compound & symmetry & method & result \\
\hline
LaYIn4 & F-43m & r2SCAN & average QTAIM atomic volume of La 25.9 Å3; average QTAIM atomic volume of Y 20.2 Å3; average QTAIM atomic volume of In 27.8 Å3 \\
GaVF$_{6}$ (gallium vanadium fluoride) & R$\bar{3}$, no. 148 & r2SCAN+U & magnitude of the V quadrupole coupling constant 10.3 MHz; highest nuclear quadrupole resonance frequency of vanadium 2.20 MHz; zz component of the F electric-field-gradient tensor in its principal axis system 12.3 ×10²¹ V/m²; EFG asymmetry (F) 0.11 \\
Cs$_{3}$YPu$_{2}$Se$_{6}$ (cesium yttrium plutonium selenide) & C2/m, no. 12 & r2SCAN+rVV10 & distance to the convex hull 2 meV atom⁻¹; cohesive energy (E$_{coh}$) 4.43 eV atom⁻¹; ρ 6.05 g/cm³ \\
TlRa$_{2}$LaCu$_{2}$O$_{7}$ & Pmm2, no. 25 & r2SCAN & distance to the convex hull 0.0 meV atom⁻¹; cohesive energy (E$_{coh}$) 4.79 eV atom⁻¹; ρ 8.44 g/cm³; SOC-corrected formation energy -1.966 eV atom⁻¹ \\